Simulation summary

Within r2SCAN+rVV10 on rescaled rev-vdW-DF2 geometries, interstitial oxygen beneath the stepped Rh(211) surface (the most weakly bound atom of an adsorbed layer of 9.9 O atoms/nm² (7 per cell), with the others left on the surface, most stable site 2.15 to 4.3 Å deep) (remark: the same calculation in rev-vdW-DF2 missed its lab check on pure metals; the slab may have a lower magnetic state) is found to have an energy relative to O on the surface of 1.92 eV.